DFT results

Crystal; Space group; Case; Method; min. optical phonon freq. at Γ (imag. as negative) [cm⁻¹]
zinc-blende InAs; F-43m; +2% biaxial strain in the (001) plane; PET-OMat-S (machine-learned potential); 192.3